Calculated properties

surface-fluorinated monoclinic ZrO$_{2}$($\bar{1}$11) (F coverage: 18.0 atoms/nm²), ligand transfer F* + TiCl4 → Cl* + TiFCl3, which hands Cl to a top Zr atom (originally bonded to 5 F and 3 O), 1.33 nm² cell by r²SCAN+rVV10 (remark: the starting site has a lower form; the surface is metastable, as it has a lower form) → Bader charge of the reacting Zr atom at the transition state 2.76 e, Bader charge of the reacting F atom at the transition state -0.71 e, Bader charge of the reacting Ti atom at the transition state 2.12 e, Bader charge of the reacting Cl atom at the transition state -0.65 e